{"compound": "Au2Cu4MgZn", "space_group": "C222, no. 21", "method": "HSE06", "formation energy [eV per atom]": -0.2}
{"compound": "AgH2SO5", "space_group": "P-1, no. 2", "system": "neutral silver vacancy (site 2 of 2), 36 atoms/cell", "method": "PBEsol", "total spin magnetic moment of the cell [μB]": 1, "largest on-site spin moment [μB]": 0.400}
{"compound": "beta-Ta2N", "system": "fluorine substitutional on nitrogen (site 1 of 2), 1 of 9 replaced", "method": "HSE06", "substitution energy [eV]": 3.3}
{"compound": "Mg4Zn4S7Se", "space_group": "P3m1, no. 156", "system": "lithium substitutional on zinc (site 4 of 4), 1 of 12 replaced", "method": "r²SCAN", "lattice parameter along the a axis [Å]": 3.924, "unit-cell edge length c [Å]": 25.87, "average distance from the dopant site to its 4 nearest neighbors [Å]": 2.473, "relative variation of the volume per atom [%]": 0.279}
{"compound": "Y2SbTe", "space_group": "P4/mmm, no. 123", "system": "bismuth substitutional on antimony, 1 of 8 replaced", "method": "PBEsol", "remark": "doubtful", "density of states N(E) averaged over approximately EF ± 0.4 eV [states/eV per atom]": 0.362}
{"compound": "ilmenite-type MgGeO3", "space_group": "R-3", "system": "Cu substituting for Mg, 1 in 8", "method": "PBEsol+SOC", "total spin magnetic moment of the cell [μB]": 0.996, "largest on-site spin moment [μB]": 0.615, "largest single-atom μ_orb (magnitude) [μB]": 0.089}
{"compound": "K3NiO2", "space_group": "P42/mnm", "system": "(100) surface, 12.0 Å film", "method": "HSE06", "largest on-site spin moment [μB]": 0.936}
{"compound": "Ag3AsS4", "space_group": "Pmn21", "system": "Bi substituting for As, 1 in 4", "method": "HSE06", "calculated E_gap (HOMO-LUMO) [eV]": 1.024}
{"compound": "NbPtCu4", "space_group": "F-43m", "method": "SevenNet-0 (machine-learned potential)", "mean atomic volume [Å³ per atom]": 13}
{"compound": "Ag2V3S6Te", "space_group": "P-62m, no. 189", "system": "(10-10) slab, film thickness 14.1 Å", "method": "HSE06", "remark": "doubtful: it includes the strain energy of another functional's geometry", "specific surface energy [J/m^2]": 0.9}
{"compound": "CdSnBi2", "space_group": "I-42d", "system": "neutral Cd vacancy, 32-atom cell, from the pure elements", "method": "SOGGA", "remark": "doubtful: it includes the strain energy of another functional's geometry", "E_f [eV]": 0.7}
{"compound": "orthorhombic SiS2", "system": "antimony substitutional on silicon, 1 of 12 replaced", "method": "r2SCAN+D3(BJ)", "total spin magnetic moment of the cell [μB]": 1, "largest on-site spin moment [μB]": 0.211}
{"compound": "ordered Cd0.5Zn0.5S", "space_group": "Pna21, no. 33", "system": "(1 1 0) slab, film thickness 10.3 Å", "method": "HISS", "electron affinity [eV]": 3.7}
{"compound": "AgCuGeSe3", "space_group": "Cc", "system": "(010) surface, 18.1 Å film", "method": "HISS", "calculated minimum direct band gap [eV]": 1.116}
{"compound": "CaV2O6", "space_group": "C2/c, no. 15", "system": "(0 0 1) slab, film thickness 11.1 Å", "method": "r²SCAN", "electron affinity [eV]": 4.1}
{"compound": "Ti6CuTe2", "space_group": "P-62m, no. 189", "method": "r²SCAN", "mean atomic volume [Å³ per atom]": 18}
{"compound": "LaNi6Si4", "space_group": "P-6m2", "system": "neutral H interstitial, 33-atom cell", "method": "PBEsol", "density of states N(E) averaged over approximately EF ± 0.4 eV [states/eV per atom]": 0.548}
{"compound": "Y6ScAlN8", "space_group": "P2/m, no. 10", "method": "r2SCAN+D3(BJ)-ATM", "calculated largest gap near EF [eV]": 0.584, "calculated E_gap (HOMO-LUMO) [eV]": 0.584}
{"compound": "RuIr2Co", "space_group": "I4/mmm, no. 139", "method": "r²SCAN", "density of states N(E) averaged over approximately EF ± 0.2 eV [states/eV per atom]": 1.055, "mean Fermi velocity ⟨vF⟩ [10⁵ m/s]": 4.491, "near-EF spin polarization [%]": -2.11, "largest on-site spin moment [μB]": 1.690}
{"compound": "La3Pt2NiZnSn2", "space_group": "Amm2", "system": "(010) surface, 19.4 Å film", "method": "r2SCAN+rVV10", "specific surface energy [J/m^2]": 1.2}
{"compound": "InSnTe", "space_group": "R-3m, no. 166", "system": "2D sheet, 1 layer thick", "method": "r2SCAN+D3(BJ)", "energy of cleavage [J/m^2]": 0.2}
{"compound": "Ga2AlP2Sb", "space_group": "Cm, no. 8", "method": "HSE06", "calculated energy band gap [eV]": 1.5}
{"compound": "Mg2CdZn2Te5", "space_group": "P1, no. 1", "system": "mercury substitutional on zinc (site 1 of 2), 1 of 6 replaced", "method": "PBEsol", "lattice parameter along the a axis [Å]": 4.465, "b [Å]": 4.465, "unit-cell edge length c [Å]": 18.55, "average distance from the dopant site to its 4 nearest neighbors [Å]": 2.830, "relative variation of the volume per atom [%]": 1.365}
{"compound": "KGeO6I", "space_group": "P312, no. 149", "system": "neutral iodine self-interstitial, 54 atoms/cell", "method": "r²SCAN", "greatest distance moved by any host atom [Å]": 0.677}
{"compound": "RuIr2NiAl4", "space_group": "P4mm, no. 99", "method": "r²SCAN", "formation energy [eV per atom]": -0.9}
{"compound": "Cr2CoGaO6", "space_group": "R3, no. 146", "method": "r2SCAN+rVV10", "remark": "doubtful: the moment doesn't fit the electron count, so bands are partly filled on this k-mesh", "largest on-site spin moment [μB]": 2.982}
{"compound": "Mo3Zn", "space_group": "Pm-3n, no. 223", "system": "cadmium substitutional on zinc, 1 of 8 replaced", "method": "optB88-vdW", "density of states N(E) averaged over approximately EF ± 0.4 eV [states/eV per atom]": 0.733}
{"compound": "BaPdAg2Ga4", "space_group": "R-3m, no. 166", "system": "(10-10) slab, film thickness 6.3 Å", "method": "r2SCAN+D3(BJ)-ATM", "specific surface energy [J/m^2]": 1.0}
{"compound": "Cu14ZnGe", "space_group": "Amm2, no. 38", "system": "neutral copper vacancy (site 3 of 7), 48 atoms/cell", "method": "HISS", "density of states N(E) averaged over approximately EF ± 0.4 eV [states/eV per atom]": 0.218}
{"compound": "Ru2CuAl3", "space_group": "Cmmm", "system": "(010) surface, 6.2 Å film", "method": "PBEsol", "calculated energy band gap [eV]": 0.0}
{"compound": "BaPd2GeAs", "space_group": "I4/mmm, no. 139", "method": "HSE06", "remark": "doubtful: it includes the strain energy of another functional's geometry", "formation energy [eV per atom]": -0.9}
{"compound": "H2CuSeO5", "space_group": "P-1, no. 2", "system": "neutral hydrogen vacancy (site 2 of 2), 36-site supercell, all Δμ = 0 relative to the elemental phases", "method": "PBEsol", "remark": "doubtful", "E_f [eV]": 2.4}